Simulation summary

Calculations on the Mo vacancy at the top of the slip by 1/2[1-11] on (110) in Mo (Im-3m) with RPBE on r²SCAN geometries (remark: not checked against measurements) yield a segregation energy at the site closest to the fault plane (negative = bound) of -0.668 eV.

With DFT-r2SCAN, we obtain for an O atom (bonded to 2 In and 1 Ga; 2.38 Å from the defect) at an O vacancy (charge +2; the missing O was bonded to 3 In and 1 Zn; nearest metals Zn at 2.1 Å, In at 2.2 Å, In at 2.8 Å, In at 2.9 Å and Ga at 3.1 Å) in amorphous In-Ga-Zn oxide (In:Ga:Zn = 2:1:1) (remark: such values missed their lab check; a learned potential made the glass; includes a lasting rearrangement of the glass) an electric quadrupole coupling constant C_Q of the O-17 nucleus of 5.07 MHz and a η (EFG) of 0.61.

With r²SCAN+rVV10, we obtain for the reaction Al-O + H2O → Al-OH + H-O of one molecule with one Al-O bond in MgAl2O4 in non-crystalline form (at one 1.75 Å bond picked for a low product, with the attacked Al bonded to 4 O, and the leaving O to 2 Al and 1 Mg at angles of 96° and 132° to the bond, in the product) (remark: a learned potential made the glass; other bonds change too; the molecule falls apart with no barrier; the attacked bond doesn't fully break) an internuclear distance r between the attacked aluminum and the leaving oxygen of 1.75 Å, an Al–O_mol distance at the attacked Al of 2.17 Å, a distance between the attacking molecule's oxygen and the transferring hydrogen of 2.90 Å and a distance between the leaving O and the transferred H of 0.99 Å.

Calculations on SiH3I(ads) → SiH3(ads) + I(ads) on Si-terminated TaSi2(10-12) with r²SCAN+rVV10//rev-vdW-DF2 (remark: not checked against measurements; the surface itself rearranges) yield a ΔE_rxn (species adsorbed separately) of -1.58 eV.

With HSE06 at r²SCAN's lattice, we obtain for the P_{Si}–H_{i} complex in beta-trisilicon tetranitride (charge 0, Cs symmetry, local vibrational mode: the highest of 3, mainly a stretch of N-H) a harmonic wavenumber of 3669 cm⁻¹.

With ωB97X-D3(BJ), we obtain for gaseous SiF3(OSiH3)⁻ (doublet, anion of: trifluoro(siloxy)silane) (remark: the ion is at best metastable) a zero-point vibrational energy of 1.020 eV.

Calculations on one Ir atom on free-standing pristine monolayer 1H-MoSe2 (where it lands, in a periodic sheet of 81 atoms) with r²SCAN+rVV10 yield a HOMO energy relative to the vacuum level on the atom's side of -5.06 eV and a lowest unoccupied level relative to vacuum on the atom side of -4.72 eV.

Calculations on an F atom (bonded to Ge of the surface; F-surface Ge 1.76 Å) of reacted XeF2 (split into Xe (with no bond to the surface) and 2 × F (on Ge)) on bare Ge(100) in the p(2×2) buckled-dimer reconstruction (surface coverage 0.78 nm⁻²) with r²SCAN+rVV10 (remark: other products may be lower) yield a height h above the top non-H atom of the adsorbate-free slab of 1.2 Å.

Calculations on interstitial C in alpha-AlF3 (R-3c) with DFT-r2SCAN (remark: the guest may have taken a host atom's site) yield a QTAIM charge of the C atom with the defect in the +4 charge state of 2.63 e.

Calculations on a free pair of neutral titanium and lanthanum atoms (head-on impact, CM-frame energies, lowest electronic state obtained) with scalar-relativistic CCSD(T) (remark: not checked against measurements) yield an apsis of the collision at 30 eV of 1.400 Å, an apsis of the collision at 100 eV of 1.114 Å, an apsis of the collision at 300 eV of 0.863 Å, an apsis of the collision at 1000 eV of 0.612 Å and an apsis of the collision at 3000 eV of 0.4344 Å.

With HSE06 on r²SCAN+rVV10 geometries, we obtain for Co-doped monoclinic HfO2 (P21/c) with Co on 6.25% of cation sites and charge-compensating vacancies on 3.12% of O sites (fully relaxed, single Hf30Co2O62 SQS) (remark: not checked against measurements) a highest occupied level relative to that of the polar Pca2_1 phase, aligned at the anions of 0.04 eV and an E_CBM − E_CBM(polar Pca21 phase), aligned at the anions of 0.19 eV.

With DFT-r2SCAN, we obtain for an O atom (bonded to 2 In and 1 Zn; to 2 In, 1 Ga and 1 Zn without the defect; 1.60 Å from the defect) at an O vacancy holding two H (charge +2; as one H on metal and a hydroxyl; the missing O was bonded to 1 In, 1 Ga and 2 Zn; nearest metals Ga at 1.9 Å, Zn at 2.1 Å, Zn at 2.5 Å, In at 2.6 Å and Ga at 3.5 Å) in amorphous InGaZnO4 (cooled at 3 K/ps) (remark: such values missed their lab check; a learned potential made the glass; includes a lasting rearrangement of the glass) an electric quadrupole coupling constant C_Q of the O-17 nucleus of 4.24 MHz and a η (EFG) of 0.53.